Within LDA, wurtzite-type AlN with magnesium substituted on 25% and zirconium on 25% of the cation sites (zero pressure, one Al24Mg12Zr12N48 SQS, single-domain state) (remark: the same calculation in r2SCAN+rVV10 missed its lab check) is found to have a d33 piezoelectric coefficient of 68.2 pm/V, a d31 piezoelectric coefficient of -24.3 pm/V, a d15 piezoelectric coefficient of -2.9 pm/V and a d33,f (clamped film, along c) of 24.36 pm/V.

wurtzite ZnO with Na on 8.33% of the cation sites and Al on 8.33% of the cation sites (stress-free, one quasi-random Zn40Na4Al4O48 cell, single domain) was studied in r²SCAN (remark: the same calculation in r2SCAN+rVV10 missed its lab check), where its d33 piezoelectric coefficient equals 13.1 pm/V, its d31 piezoelectric coefficient equals -6.1 pm/V, its d15 piezoelectric coefficient equals -12.1 pm/V and its d33,f (clamped film, along c) equals 6.61 pm/V.

polar orthorhombic (Pca21) HfO2 with Gd on 6.25% of the cation sites and Nb on 6.25% of the cation sites (fully relaxed, one Hf28Gd2Nb2O64 special quasirandom structure (SQS), single-domain, x_1 along the long axis and x_3 along P, with P referenced to fluorite) was studied in HSE (remark: not checked against measurements), where its d33 piezoelectric coefficient equals -1.7 pm/V, its d31 piezoelectric coefficient equals -5.2 pm/V, its d32 piezoelectric coefficient equals -1.6 pm/V, its d15 piezoelectric coefficient equals -4.0 pm/V, its d24 piezoelectric coefficient equals 6.5 pm/V and its d33,f (clamped film, along c) equals -3.53 pm/V.

Within r²SCAN, w-Al0.67Sc0.33N:Y with Y at 16.7% of cation sites (zero pressure, one Al24Sc16Y8N48 SQS, single-domain state) (remark: the same calculation in r2SCAN+rVV10 missed its lab check) is found to have a d33 piezoelectric coefficient of 37.2 pm/V, a d31 piezoelectric coefficient of -13.8 pm/V, a d15 piezoelectric coefficient of -2.5 pm/V and a d33,f (clamped film, along c) of 16.52 pm/V.

Pca21-phase Hf0.5Zr0.5O2 with germanium on 3.12% of its cation sites and charge-uncompensated vacancies on 1.56% of its O sites (fully relaxed, one Zr16Hf15GeO63 special quasirandom structure (SQS), single-domain, x_1 along the long axis and x_3 along P, with P referenced to fluorite) was studied in r²SCAN (remark: not checked against measurements), where its d33 piezoelectric coefficient equals -2.2 pm/V, its d31 piezoelectric coefficient equals -3.7 pm/V, its d32 piezoelectric coefficient equals -2.6 pm/V, its d15 piezoelectric coefficient equals -5.1 pm/V, its d24 piezoelectric coefficient equals 7.6 pm/V and its d33,f (clamped film, along c) equals -3.96 pm/V.

Within r2SCAN+rVV10, wurtzite-type AlN with beryllium substituted on 4.17% and tin on 4.17% of the cation sites (zero pressure, one Al44Be2Sn2N48 SQS, single-domain state) (remark: this method missed its lab check) is found to have a d33 piezoelectric coefficient of 5.2 pm/V, a d31 piezoelectric coefficient of -2.1 pm/V, a d15 piezoelectric coefficient of -2.6 pm/V and a d33,f (clamped film, along c) of 3.98 pm/V.

Within HSE, wurtzite-type AlN with zinc substituted on 8.33% and germanium on 8.33% of the cation sites (zero pressure, one Al40Zn4Ge4N48 SQS, single-domain state) (remark: the same calculation in r2SCAN+rVV10 missed its lab check) is found to have a d33 piezoelectric coefficient of 4.9 pm/V, a d31 piezoelectric coefficient of -2.1 pm/V, a d15 piezoelectric coefficient of -2.9 pm/V and a d33,f (clamped film, along c) of 3.72 pm/V.

wurtzite GaN with Be on 16.7% of the cation sites and Si on 16.7% of the cation sites (stress-free, one quasi-random Ga32Be8Si8N48 cell, single domain) was studied in r²SCAN (remark: the same calculation in r2SCAN+rVV10 missed its lab check), where its d33 piezoelectric coefficient equals 1.7 pm/V, its d31 piezoelectric coefficient equals -0.8 pm/V, its d15 piezoelectric coefficient equals -1.4 pm/V and its d33,f (clamped film, along c) equals 1.38 pm/V.

wurtzite AlN with Mg and Hf substituting for 12.5% and 12.5% of all cations, respectively, and successively filling neighboring (0001) planes (no external stress, supercell composition Al36Mg6Hf6N48, one polar domain) was studied in r2SCAN+rVV10 (remark: this method missed its lab check), where its d33 piezoelectric coefficient equals 5.8 pm/V, its d31 piezoelectric coefficient equals -2.4 pm/V, its d15 piezoelectric coefficient equals -5.3 pm/V and its d33,f (clamped film, along c) equals 4.10 pm/V.

polar orthorhombic (Pca21) ZrO2 with La on 3.12% of the cation sites and Ta on 3.12% of the cation sites (fully relaxed, one Zr30LaTaO64 special quasirandom structure (SQS), single-domain, x_1 along the long axis and x_3 along P, with P referenced to fluorite) was studied in LDA (remark: not checked against measurements), where its d33 piezoelectric coefficient equals -4.1 pm/V, its d31 piezoelectric coefficient equals -1.2 pm/V, its d32 piezoelectric coefficient equals -2.5 pm/V, its d15 piezoelectric coefficient equals -2.0 pm/V, its d24 piezoelectric coefficient equals 9.6 pm/V and its d33,f (clamped film, along c) equals -5.40 pm/V.

w-Al0.75Sc0.25N:Y with Y at 2.08% of cation sites (zero pressure, one Al35Sc12YN48 SQS, single-domain state) was studied in HSE (remark: the same calculation in r2SCAN+rVV10 missed its lab check), where its d33 piezoelectric coefficient equals 15.3 pm/V, its d31 piezoelectric coefficient equals -5.7 pm/V, its d15 piezoelectric coefficient equals -2.8 pm/V and its d33,f (clamped film, along c) equals 9.25 pm/V.

Within LDA, HfO2:Ga (Pca2₁, 18.8% cation-site substitution, 4.69% of O sites vacant for charge balance) (fully relaxed, one Hf26Ga6O61 special quasirandom structure (SQS), single-domain, x_1 along the long axis and x_3 along P, with P referenced to fluorite) (remark: not checked against measurements) is found to have a d33 piezoelectric coefficient of -4.2 pm/V, a d31 piezoelectric coefficient of 0.6 pm/V, a d32 piezoelectric coefficient of -1.9 pm/V, a d15 piezoelectric coefficient of 1.2 pm/V, a d24 piezoelectric coefficient of 6.7 pm/V and a d33,f (clamped film, along c) of -4.66 pm/V.